First-principles data

PET-OMat-S (machine-learned potential) gives a neutral missing silicon atom (V_Si) (next to 2 Ge, 3 Mo, 3 Si and 2 W) in MoW2Ge2Si4 [Fmm2, no. 42] (27-atom supercell, elemental reference states) an energy of formation of 1.99 eV.
MACE-MPA-0 (machine-learned potential) gives a neutral As-on-P antisite (site 1 of 4) in Ga4AlP4As [Cm] (30-atom cell, from the pure elements) an energy of formation of 0.19 eV.
PET-MAD-S 1.6 (machine-learned potential) gives a neutral platinum-on-palladium antisite (Pt_Pd) in PdPtIr2Si4 [Pm, no. 6] (32-atom supercell, elemental reference states) an energy of formation of -0.41 eV.
PET-OMat-S (machine-learned potential) gives a neutral missing manganese atom (V_Mn) in MnS [Fm-3m, no. 225] (32-atom cell, S-rich growth conditions) an energy of formation of -1.13 eV.
PBE gives a neutral missing cobalt atom (V_Co) (next to 4 Co, 4 Fe and 4 Pt) in Co3Pt3Fe2 [P-4m2, no. 115] (32-atom supercell, elemental reference states) an energy of formation of 1.63 eV.
MACE-MPA-0 (machine-learned potential) gives a neutral O vacancy (next to 3 Al) in Al4SnO8 [C2/m] (26-atom cell, from the pure elements) an energy of formation of 6.92 eV.
PBE+D3(BJ) predicts that a neutral Mo vacancy (next to 6 S) in Mo2S3Se [P3m1] (24-atom cell, from the pure elements) has an energy of formation of 6.89 eV.
PBE+D3(BJ) predicts that a neutral missing sulfur atom (V_S) (site 3 of 3) in Bi2Sb2S3Te3 [Cm, no. 8] (30-atom supercell, elemental reference states) has an energy of formation of 1.85 eV.
PBE predicts that a neutral missing sulfur atom (V_S) (5-fold site) in TiBaS3 [Pm, no. 6] (30-atom supercell, elemental reference states) has an energy of formation of 0.85 eV.
r2SCAN+rVV10 gives a neutral missing molybdenum atom (V_Mo) (site 2 of 2) in MoSnS2Se2 [P3m1, no. 156] (36-atom supercell, elemental reference states) an energy of formation of 4.84 eV.
PBE gives a neutral P vacancy in LiBeP [P4/nmm] (48-atom cell, from the pure elements) an energy of formation of 3.55 eV.
r2SCAN+SOC predicts that a neutral Ti vacancy (site 2 of 2) in Hf2Ti3CN4 [R-3m] (40-atom cell, from the pure elements) (remark: doubtful: it includes the strain energy of another functional's geometry) has an energy of formation of 3.53 eV.
PET-MAD-S 1.6 (machine-learned potential) predicts that a neutral missing selenium atom (V_Se) (site 2 of 3) in Nb2SSe3 [P-6m2, no. 187] (36-atom supercell, elemental reference states) (remark: doubtful: it includes the strain energy of another functional's geometry) has an energy of formation of 2.70 eV.
LAK gives a neutral missing selenium atom (V_Se) (site 4 of 7) in SnGe7SSe7 [Pm, no. 6] (32-atom supercell, elemental reference states) (remark: doubtful: it includes the strain energy of another functional's geometry) an energy of formation of 1.14 eV.
PBEsol predicts that a neutral Fe vacancy in Fe3Ge [Pm-3m] (32-atom cell, Fe-rich) has an energy of formation of 1.10 eV.
PBE predicts that a neutral silicon-on-phosphorus antisite (Si_P) in Hf2Si2PI [P4mm, no. 99] (24-atom supercell, elemental reference states) (remark: doubtful: it includes the strain energy of another functional's geometry) has an energy of formation of 1.57 eV.